{"compound": "amorphous SiO₂ with 4.1 OH per 100 Å² of surface", "system": "reaction C2H6ClOSi* + H* → C2H7ClOSi at a full inhibitor layer of dichlorodimethylsilane (bound by SiMe2Cl2 + H* → SiC2H6Cl* + HCl; 2.8 per nm²), simulation cell cross-section 1.45 nm²", "method": "transition-state theory on r2SCAN+rVV10", "remark": "this method missed its lab check on layers' densities and losses; one patch of a glass that a learned potential made; the loss may only thin the layer; the slab has a lower form", "log10 of the site-normalized net reaction rate in s⁻¹ at 150 °C, with competing channels neglected": -10.3, "log10 of the site-normalized net reaction rate in s⁻¹ at 250 °C, with competing channels neglected": -5.6, "log10 of the site-normalized net reaction rate in s⁻¹ at 350 °C, with competing channels neglected": -2.7, "log10 of the site-normalized net reaction rate in s⁻¹ at 450 °C, with competing channels neglected": -0.6}